Computed values

gaseous CClI2, name: chlorodiiodomethyl radical by ωB97M-V//ωB97X-D3(BJ) => contribution of carbon 2p atomic orbitals to the molecular orbital holding the excess electron in the relaxed anion 36 %, contribution of iodine 5p atomic orbitals to the molecular orbital holding the excess electron in the relaxed anion 32 %, contribution of carbon 2s atomic orbitals to the molecular orbital holding the excess electron in the relaxed anion 18 %, contribution of chlorine 3p atomic orbitals to the molecular orbital holding the excess electron in the relaxed anion 11 %, rms radius of the added electron's orbital at the anion equilibrium geometry 2.1 Å